DFT results

According to SOGGA11, Cu3PtRh2 (Amm2, no. 38) (+6.75% shear deformation between [100] and [010]) has a mean density of states in a window of roughly ±0.2 eV centred on EF of 1.253 states/eV per atom, an energy difference ΔE with respect to the unstrained lattice of 18.15 meV per atom and a shear stress τ of 6.387 GPa.
At the r2SCAN+D3(BJ) level, V2Ba2Se2OF2 (I4/mmm, no. 139) (remark: not the ground state) shows a largest single-site spin moment (m_max) of 2.346 Bohr magnetons.